Simulation summary

According to vdW-DF2, adsorption structure of H2S on bare, non-hydroxylated β-Mo2N(001) (coverage 0.69 per nm², intact) (remark: the surface is metastable, as it has a lower form; at best metastable, as a reacted form is lower in r2SCAN+rVV10; a bond of the surface opens) has a shortest S-Mo bond length between adsorbate and surface of 2.60 angstrom.